First-principles data

Within WC, Zn<sub>4</sub>CuNiSe<sub>8</sub> (space group F-43m) (remark: doubtful: it includes the strain energy of another functional's geometry) is found to have a mixing energy relative to Zn<sub>5</sub>NiSe<sub>8</sub> and Cu<sub>5</sub>NiSe<sub>8</sub> in the F-43m structure of 15.19 meV atom⁻¹.